DFT results

At the r2SCAN level, an O atom (of a hydroxyl; neighbours Ga at 2.00 Å (which has 3 O), Ga at 2.03 Å (5 O); H at 0.967 Å; 0.97 Å from the defect) at interstitial H (charge -1; as a hydroxyl; nearest metals Ga at 2.5 Å, Ga at 2.5 Å, Zn at 2.6 Å, Zn at 2.7 Å and Ga at 3.1 Å) in amorphous oxide of Ga and Zn in the atomic ratio 2:1 (remark: not checked against measurements; a learned potential made the glass; metals trap two of the electrons, and in HSE06 such forms are almost never as stable as charge +1; includes a lasting rearrangement of the glass; without the cell's charged background, about 0.2 eV higher per unit of positive charge; with the core hole its sign may differ) shows an initial-state O 1s core-level binding energy shift relative to the O average in the defect-free film of 0.13 eV and an O 1s BE shift (initial state only, same atom, defective minus pristine) of 0.88 eV.
At the harmonic transition-state theory on optB88-vdW//rev-vdW-DF2 level, the reaction Mo((CH3)3CNH)((CH3)3CN)(NH2)* → Mo((CH3)3CNH)((CH3)3CN)(NH)* + H* on Mo/N-terminated β-Mo2N(001) (remark: the same calculation in rev-vdW-DF2 missed its lab check on barriers; the program warned about an electronic state) shows a log10(k$_f$/s⁻¹) at 200 °C of 3.7, a log10(k$_f$/s⁻¹) at 300 °C of 5.6 and a log10(k$_f$/s⁻¹) at 400 °C of 6.9.
According to PBE0-D3(BJ) on r2SCAN+rVV10 geometries, one Kr atom in amorphous ZrO2 (at one cell's bottleneck, in a ring of 5 Zr and 5 O atoms, centred 1.12 Å from the nearest atom of the undisturbed glass, closest contact Kr to O 2.48 Å) (remark: not checked against measurements; a learned potential made the glass; bonds of the glass change; one of the path's saddles is unconfirmed, so the barrier may be too low; a lower path may be missing) has an E$_a$ for permeation (highest transition state on the easiest route through the glass vs. the free gas) of 5.55 eV and a migration barrier from the lowest-energy site to the highest saddle point on the most favorable path through the glass of 3.96 eV.
At the r2SCAN+rVV10//rev-vdW-DF2 level, the NH$_2$ adsorbate on Ru(10-15) (remark: the same calculation in rev-vdW-DF2 missed its lab check) shows a formation energy (reference species: NH$_3$(g), H$_2$(g)) of -1.37 eV.
At the rev-vdW-DF2 level, CH$_2$NH$_2$* on Si-terminated TiSi$_2$(021) (C49 phase, cell with a < c < b) (remark: this method missed its lab check) shows an E$_{form}$ (ref. CH$_4$(g), NH$_3$(g), H$_2$(g)) of -0.01 eV.
According to r2SCAN, a Zn atom (bonded to 4 O and 1 H; to 5 O without the defect; 1.79 Å from the defect) at an O vacancy holding one H (charge +1; as H on metal; the missing O was bonded to 4 Zn; nearest metals Zn at 1.9 Å, Zn at 2.1 Å, Zn at 2.4 Å, Zn at 2.8 Å and Zn at 2.9 Å) in amorphous mixed oxide of indium, gallium and zinc in the atomic proportions 1:1:4 (remark: not checked against measurements; a learned potential made the glass; without the cell's charged background, about 0.2 eV higher per unit of positive charge; with the core hole its sign may differ) has an initial-state Zn 1s core-level binding energy shift relative to the Zn average in the defect-free film of 0.52 eV and a Zn 1s BE shift (initial state only, same atom, defective minus pristine) of 0.50 eV.
According to scalar-relativistic r2SCAN, an isolated pair of neutral Fe and Hg atoms (lowest electronic state found, the interaction energy over the bare nuclei's repulsion) (remark: not checked against measurements) has an interatomic screening function at 0.35 Å separation of 0.0873, an interatomic screening function at 0.4 Å separation of 0.0678, an interatomic screening function at 0.45 Å separation of 0.0537, an interatomic screening function at 0.5 Å separation of 0.0432, an interatomic screening function at 0.6 Å separation of 0.0279 and an interatomic screening function at 0.7 Å separation of 0.0180.
According to r2SCAN, triclinic IrTe$_2$ (r2SCAN structure, axes a < b < c) (remark: without dispersion, so weakly bound layers or chains may lie too far apart) has a Fermi velocity averaged over the Fermi surface of 5.99 ×10⁵ m/s.
At the r2SCAN with a full core hole level, an O atom (neighbours Zn at 2.01 Å (which has 4 O), In at 2.12 Å (5 O), In at 2.24 Å (5 O)) in amorphous oxide of In and Zn in the atomic ratio 1:1 (defect-free, quenched sample 1, 1 eV broadening, energy scale calibrated to ZnO's measured peak) (remark: not checked against measurements; a learned potential made the glass) shows an O K-edge XAS peak cross-section (1st of 2 peaks) of 1.04 Mb and an O K-edge XANES peak height (absolute cross section, 2nd of 2 peaks) of 0.62 Mb.
At the HSE06 level, Al,Ce-codoped m-HfO$_2$ (P21/c), 12.5% Al and 6.25% Ce per cation site, compensating V_O on 3.12% of O sites (stress-free, one quasi-random Hf26Al4Ce2O62 cell) (remark: not checked against measurements) shows a mean optical dielectric constant of 4.20.
According to rev-vdW-DF2, an ordered monolayer of the thiol C11H22S (R-SH → RS* + H*, R = undec-10-enyl, H* on a surface anion) on clean monoclinic WO$_3$(001) (1.84 molecules per nm², 1 per cell) (remark: this kind of calculation missed its lab check; protons moved, so the layer isn't quite the equation's product) has a monolayer thickness (top atom of the uncoated surface to top atom of the molecules, excluding H) of 5.5 Å.
At the PBEsol level, the band of the bend of CH bonded to two C (the 4th highest in wavenumber of 7 such; 2 modes per cell) at the reacting site after the step O-H* + SiPh(OMe)3 → O-SiPh(OMe)2* + MeOH on (101)-oriented alpha-cristobalite SiO$_2$ with 4.9 Q3 Si-OH surface sites per nm² (1.6 nm² cell) (remark: such values missed their lab check in r2SCAN+rVV10; the product may have lower forms) shows an intensity-weighted band center in the harmonic approximation of 978 cm^-1.
At the r2SCAN+rVV10 level, the reaction Cl* + SiMe3* → SiMe3Cl (ligand's removal by a reducing agent's fragment; following SiMe3Cl → SiMe3* + Cl*; the grafted Si is bonded to one Ir of the surface) on clean Ir(111) (1.02 nm² cell) shows a Bader charge on the reacting Si atom in the transition state of 2.65 e and a Bader charge on the reacting Cl atom in the transition state of -0.54 e.
At the ωB97M-V/C-PCM//B3LYP-D4 level, the aqueous cleavage of the Si-C bond of Si(OH)3-CH2Cl (a cluster model of a low-k film, as made or after a plasma) by HF (3 further explicit waters, etchant at 1 mol/L, associative path) (remark: this method missed its lab check) shows a complexation free energy at 25 °C (reactant complex minus separated reactants) of 17.3 kJ mol⁻¹, a G(TS1) − ΣG(isolated reactants) at 25 °C (Si–F bond formation and 2 H transfers) of 70.7 kJ mol⁻¹, a Gibbs free energy change for forming the intermediate adduct from the separated reactants at 25 °C of 43.1 kJ mol⁻¹, a Gibbs energy at 25 °C of the second activated complex (Si–C bond scission and 2 hydrogen transfers) taking the separated reactants as zero of 150.4 kJ mol⁻¹ and a ΔG(separated reactants → product complex) at 25 °C of -102.1 kJ mol⁻¹.
According to rev-vdW-DF2 with spin-orbit coupling, a 4-layer stack of H-MoTe2 in AbA BcB CaC BcB stacking (sites lettered from the bottom, anions in capitals) (remark: not checked against measurements) has a wavefunction weight on layer 1 from the bottom at the conduction band edge E$_c$ of 28 %, a wavefunction weight on layer 2 from the bottom at the conduction band edge E$_c$ of 39 %, a wavefunction weight on layer 3 from the bottom at the conduction band edge E$_c$ of 23 % and a wavefunction weight on layer 4 from the bottom at the conduction band edge E$_c$ of 10 %.
At the transition-state theory on rev-vdW-DF2//r2SCAN+rVV10 level, the reaction C6H13S* → C6H13* + S* at a full inhibitor layer of hexanethiol (bound by HexSH → C6H13S* + ½ H2; 6.1 per nm²) on clean Cu(111) (1.48 nm² cell) (remark: r2SCAN+rVV10 missed its lab check on layers' densities and losses; the product can fall back, so it assumes a further step that takes 1 s; the products may lie far above their lowest places) shows a log₁₀ of the net reaction rate per surface site (s⁻¹) at 150 °C, side reactions ignored of -15.6, a log₁₀ of the net reaction rate per surface site (s⁻¹) at 250 °C, side reactions ignored of -12.7, a log₁₀ of the net reaction rate per surface site (s⁻¹) at 350 °C, side reactions ignored of -10.6 and a log₁₀ of the net reaction rate per surface site (s⁻¹) at 450 °C, side reactions ignored of -9.2.
At the harmonic transition-state theory on rev-vdW-DF2 level, the elementary step CO_ads → C$_{ads}$ + O_ads at the Si-terminated TaSi$_2$(10-12) surface (remark: this method missed its lab check on barriers; the surface itself rearranges) shows a log10 of the reverse reaction rate per site in s⁻¹ at unit coverages and 300 °C of -4.2.
At the PBE0-D3(BJ) on r2SCAN+rVV10 geometries level, the reaction Al-O + H2 → Al-H + H-O of one molecule with one Al-O bond in amorphous Al2O3 (at one 1.79 Å bond picked as typical, with the attacked Al bonded to 5 O, and the leaving O to 3 Al at angles of 121° and 129° to the bond) (remark: barely checked against measurements; a learned potential made the glass; probably about 0.2 eV too low, to judge by coupled cluster on molecules; the search is unsure in glasses with a metal; the attacked bond doesn't fully break; a higher saddle may lie on the way) shows an energy of the transition state with respect to the separated reactants (free molecule and glass) of 2.42 eV.
At the DLPNO-CCSD(T)/CBS//B3LYP-D4 plus ωB97M-V/SMD solvation level, the aqueous cleavage of the Si-Sn bond of SiH2(OH)-SnH3 (a cluster model of SiGeSn) by water (3 further explicit waters, in pure water, direct path with no adduct) (remark: this method missed its lab check; the change with temperature is unreliable) shows a log10(k$_{Eyring}$/s⁻¹) per bond at 80 °C in pure water of 1.9 and a log10(k$_{Eyring}$/s⁻¹) per bond at 160 °C in pure water of 2.5.
According to HSE06, an arsenic substitutional on oxygen ($\mathrm{As_{O}}$) in zircon-type ZrSiO$_4$ (remark: a further charge may be stable; not checked against measurements) has a highest thermodynamically stable charge state of 5 e and a lowest stable net charge of -1 e.
At the HISS level, an iron substitutional on silicon ($\mathrm{Fe_{Si}}$) in β-Si$_3$N$_4$ (P6$_3$/m) (net spin 5 μB at charge -1 and 4 μB at charge -2) shows a ΔQ (-1/-2) of 0.73 amu^½ Å and a maximum atomic displacement between charge states -1 and -2 of 0.07 Å.
At the DLPNO-CCSD(T)/CBS//B3LYP-D4 plus ωB97M-V/SMD solvation level, the Si–H bond-breaking reaction of the model silicon cluster SiH(SiH$_3$)$_2$-H with OH⁻ in water (4 further explicit waters, etchant at 1 mol/L, associative path) (remark: this method missed its lab check) shows an activation free energy at 25 °C (largest rise from the reactants or any earlier minimum) of 80.6 kJ mol⁻¹ and a log10(k$_{Eyring}$/s⁻¹) per bond at 25 °C with 1 mol/L etchant of -1.3.
According to rev-vdW-DF2, the reaction Sc(Me-amd)3* → Sc(CH3NC(CH3)NCH2)(Me-amd)2* + H* on Al/Sc-terminated Al3Sc(111) (Me-amd: N,N'-dimethylacetamidinate) (remark: this method puts whole depositions too far uphill) has a reaction energy E$_{rxn}$, non-interacting separate adsorbates of -0.12 eV.
At the CCSD(T)//PBE0-D3(BJ) level, the gas-phase reaction ZnCl(NEtMe) → ZnCl + NEtMe (remark: not checked against measurements) shows a DH_298 (bond dissociation enthalpy) of 306.4 kJ mol⁻¹.
At the HSE06 on r2SCAN geometries level, an O atom (bonded to 2 Ga and 1 Zn at 1.85 to 2.05 Å) in amorphous mixed oxide of indium, gallium and zinc in the atomic proportions 1:3:2 (defect-free, quenched sample 3) (remark: such values missed their lab check; a learned potential made the glass) shows a C_Q (e²qQ/h) of ¹⁷O of 3.97 MHz.
At the PBEsol on r2SCAN+rVV10 geometries level, perovskite SrTiO$_3$:Mg,Ta (1 Mg_Ti + 2 Ta_Ti per 4 f.u.) (lowest arrangement found, stress-free, space group P-1, pseudocubic axes a ≤ b ≤ c) (remark: not checked against measurements; its symmetry isn't settled) shows an average Born effective charge of Ti along the a axis of 6.93 e, a mean Born effective charge Z*$_{bb}$ of Ti of 6.83 e, an average Born effective charge of Ti along the c axis of 7.05 e, an average Born effective charge of Mg along the a axis of 2.59 e, a mean Born effective charge Z*$_{bb}$ of Mg of 2.63 e and an average Born effective charge of Mg along the c axis of 2.57 e.
At the ωB97X-D3(BJ) level, the vapor-phase conversion of SiHCl$_3$ and SiH$_2$I$_2$ into SiHCl$_2$I and SiH$_2$ClI by exchange of ligands shows a length of the reacting Si–Cl bond in the first reactant of 2.03 Å, a Mayer's bond order for the reacting silicon-chlorine bond in the first-listed reactant of 1.22, a net charge on the Si atom in reactant 1 by Hirshfeld partitioning of 0.35 e, a d(Si–I) of the reacting bond in the second reactant of 2.41 Å, a Mayer bond order (MBO) of the reactive Si–I bond in the second reactant of 1.18 and a Hirshfeld charge of the silicon atom in the second reactant of 0.24 e.
According to RPBE//rev-vdW-DF2, the reaction CH3NH2* → CH3NH* + H* on Mo(321) (remark: not checked against measurements) has a reaction energy E$_{rxn}$, non-interacting separate adsorbates of -1.18 eV.
At the RPBE//rev-vdW-DF2 level, the dissociation of Ta(NH)F$_3$* into TaNF$_3$* and H* on N-terminated ε-TaN(10-11) shows a reaction barrier measured from the adsorbed reactant of 1.22 eV.
At the RPBE//r2SCAN+rVV10 level, the removal of one surface atom as H2O(g) on H-covered bixbyite In$_2$O$_3$(111) (20.3 H/nm², initially bare) (1.78 nm² cell) (remark: not checked against measurements; a rebuilt layer, which a real surface needn't reach; an upper bound; electrons probably enter the slab's conduction band, so it's sensitive to the cell and method) shows a ΔE$_{removal}$ at the most favorable site found, with any ligands drawn from the surface of 0.27 eV.
At the LAK on r2SCAN geometries level, an O atom (bonded to 2 In, 1 Ga and 1 Zn; 3.03 Å from the defect) at interstitial H (charge -1; as H on metal; nearest metals In at 1.9 Å, In at 2.0 Å, Ga at 2.8 Å, Ga at 3.0 Å and In at 3.5 Å) in amorphous mixed oxide of indium, gallium and zinc in the atomic proportions 3:2:1 (remark: such values missed their lab check; a learned potential made the glass; the structure isn't a minimum in HSE06; usually not the lowest form at this charge) shows a C_Q (e²qQ/h) of ¹⁷O of -3.69 MHz.
At the LAK on r2SCAN+rVV10 geometries level, 2H-MoSe2 (P63/mmc) with As on 1% of the Se sites (3.2×10²⁰ cm⁻³) (bulk layered crystal, periodic array of neutral dopants, at the undoped r2SCAN+rVV10 lattice, no spin-orbit coupling) (remark: not checked against measurements) shows an E$_V$(doped) − E$_V$(undoped) with the host cores aligned of 0.044 eV, a band-unfolding weight of the VBM state of 96 %, an As character of the VBM of 1.6 %, an energy shift of the bottom of the conduction band on doping, with the cores of the host atoms lined up of 0.015 eV, an unfolded weight at the conduction band edge E$_c$ of 99 % and a proportion of the CBM wavefunction residing on As of 0.1 %.